Task: estimate the RPBE result for a (001)-oriented K₂Ag₂PdTe₃ surface in P4/nmm.
Answer: adsorption energy of intact O₂ (RPBE) -0.46 eV